Computed values

DD-RSH-CAM gives C on In's site in zinc-blende InP in F-43m (remark: unreliable, as a larger cell changes the relaxation energy greatly; this method missed its lab check on levels) a relaxation energy E_rel (hole capture, initial charge 0) of 0.41 eV. HSE06 on r2SCAN geometries predicts that a Ga atom (neighbours O at 1.82, 1.88 and 1.94 Å; H at 1.55 Å; nearest metal In at 2.75 Å; 1.55 Å from the defect) at interstitial H (charge -1; as H on metal; nearest metals Ga at 1.6 Å, In at 2.3 Å, In at 3.0 Å, Ga at 3.4 Å and In at 3.5 Å) in amorphous In-Ga oxide (In:Ga = 3:1) (remark: such values missed their lab check; a learned potential made the glass; usually not the lowest form at this charge; includes a lasting rearrangement of the glass) has a ⁷¹Ga C_Q of -26.2 MHz and an EFG asymmetry parameter η of 0.52. rev-vdW-DF2 gives the transfer of one nitrogen atom from N2O* to the surface, leaving NO*, on Rh(111) initially covered with 1.9 Cp rings/nm² (1.57 nm² surface supercell) (remark: not checked against measurements) a ΔrE for separately adsorbed species of -1.84 eV. DFT (r2SCAN) predicts that a N_O-Si_La pair in hexagonal lanthana (charge +2, at a 4-fold site of O, C1 symmetry, local vibrational mode: the 2nd highest of 5, shared by the defect's N and Si) (remark: its lab check passed, but had no case like this) has a harmonic vibrational frequency of 854 cm⁻¹, an ω_harm (defect ²⁸Si → ³⁰Si) of 849 cm⁻¹ and a localised-mode wavenumber in the harmonic approximation for ¹⁵N rather than ¹⁴N on the defect's N site of 840 cm⁻¹. r2SCAN+rVV10 predicts that the etch step (*Ge)(*GeF)GeF2 + Cl(g) → (*Ge)GeClF2 + *GeF• (Cl• breaking the Ge-Ge chain bond; once the site has reacted with 1 F2) on Ge(110) capped by a monolayer of F, one on each topmost Ge (surface unit cell of 1.36 nm²) (remark: without the halogen atom's spin-orbit coupling) has a ZPE correction to the reaction energy (separated reactants → product) of 0.03 eV. r2SCAN-D4//ωB97X-D3(BJ) gives the reactant complex of the gas-phase ligand exchange AlH2(C2H5) + BH3 → AlH3 + BH2CH2CH3 (singlet) (remark: not checked against measurements) an enthalpy minus the summed enthalpies of the isolated reactants, all at 298 K of -188.8 kJ mol⁻¹. harmonic transition-state theory on optB88-vdW//rev-vdW-DF2 gives *CH3CH(CH3)O → *CH3CHCH3 + *O on the Si/Ti-terminated Ti5Si3(0001) facet (remark: the same calculation in rev-vdW-DF2 missed its lab check on barriers; the program warned about an electronic state) a log10(k1/s⁻¹), forward step, T = 200 °C of 7.8, a log10(k1/s⁻¹), forward step, T = 300 °C of 8.9 and a log10(k1/s⁻¹), forward step, T = 400 °C of 9.7. HSE06 on r2SCAN geometries gives a Ga atom (neighbours O at 1.85, 1.86, 1.88 and 1.88 Å; nearest metal Ga at 3.13 Å; 4.32 Å from the defect) at an O vacancy holding one H (charge 0; as H on metal; the missing O was bonded to 2 Ga and 2 Zn; nearest metals Zn at 1.9 Å, Ga at 2.0 Å, Zn at 2.4 Å, Ga at 2.4 Å and Zn at 3.4 Å) in gallium zinc oxide (amorphous, 2 Ga per 1 Zn) (remark: a learned potential made the glass; it may ionize in a larger cell; this form is never the stable one in HSE06) a s contribution to the local spin moment in the PAW sphere of 0.006 electrons, a spin-up minus spin-down p occupancy of the atom's PAW sphere of 0.003 electrons and a spin-up minus spin-down d occupation in the atom's PAW sphere of 0.001 electrons.